Computed values

compound; space group; theory; remark; lowest zone-center optical phonon frequency (negative if imaginary) [1/cm]
As1 La1 N1 Zn1; P63mc; DFT-PBEsol; -; 57.17
Y2PdGe; P21/m; DFT-PBEsol; -; 76.51
Ag1 Cl6 K2 V1; P-3m1; DFT-PBEsol; -; -33.06
Cu4 Ni1 Pd1; P4/mmm; EAM (force field); doubtful: it relaxed to a cell whose proportions differ from the given one's by over 8%; 72.74